Task: estimate the r2SCAN+rVV10 result for the (111) surface plane of triclinic C$_{28}$H$_{28}$CuN$_{14}$ (P$\bar{1}$, no. 2) (terminated by H over N (out of C$_{2}$HN$_{2}$), C, H (out of CH), C, HN$_{2}$, C (out of CH), CHN, H, H, H, C$_{2}$HN (out of C$_{2}$HN$_{2}$), CH, CH$_{3}$ and C$_{2}$H$_{2}$).
Answer: outer atoms move out from slab middle (H) -0.33 Å

Q: What does r2SCAN meta-GGA give for the (10$\bar{1}$0) surface plane of trigonal Cr$_{2}$Te$_{3}$ (P$\bar{3}$1c, no. 163) (terminated by a half layer of Cr$_{2}$Te$_{4}$ over Cr$_{3}$Te$_{4}$)?
A: The surface energy is 0.6 J/m².

Q: What does r2SCAN+rVV10 with HSE06 band edges give for the B interstitial ($\mathrm{B_{i}}$) in 2H-MoS$_{2}$ (P6$_{3}$/mmc, no. 194) (remark: further charges may be stable)?
A: The emission width at 300 K (hole capture at charge 0) is 0.20 eV.

Task: estimate the r2SCAN with HSE06 band edges result for a Ca dopant on a Si site ($\mathrm{Ca_{Si}}$) in 3C-SiC (F$\bar{4}$3m, no. 216).
Answer: unpaired electrons (charge +1) 3, unpaired electrons (charge 0) 2, unpaired electrons (charge -1) 1 and unpaired electrons (charge -2) 0.00

Q: What does r2SCAN meta-GGA give for RhSn4 (P3121)?
A: The nearest neighbours (Rh–Sn) is 2.73 Å.

Q: What does r2SCAN+U give for the (110) surface of BiNiO3 (P21/m) (ending in O over O and 2 Ni, from the bulk band edges)?
A: The ionization potential is 6.9 eV.

Task: estimate the r2SCAN meta-GGA result for the (101) surface plane of tetragonal EuPd$_{2}$Sb$_{2}$ (P4/nmm, no. 129) (terminated by a half layer of Eu over PdSb).
Answer: surface energy 0.8 J/m²

Task: estimate the r2SCAN meta-GGA result for Hf on Al's site next to N on O's site in θ-Al2O3 (C2/m).
Answer: binding energy (positive if they attract) (Hf_Al(+1) + N_O(+1) → Hf_Al–N_O(+2)) -0.65 eV, binding energy (positive if they attract) (Hf_Al(+1) + N_O(0) → Hf_Al–N_O(+1)) -0.13 eV, binding energy (positive if they attract) (Hf_Al(+1) + N_O(-1) → Hf_Al–N_O(0)) 0.98 eV, binding energy (positive if they attract) (Hf_Al(0) + N_O(-1) → Hf_Al–N_O(-1)) 0.48 eV and binding energy (positive if they attract) (Hf_Al(-1) + N_O(-1) → Hf_Al–N_O(-2)) -0.01 eV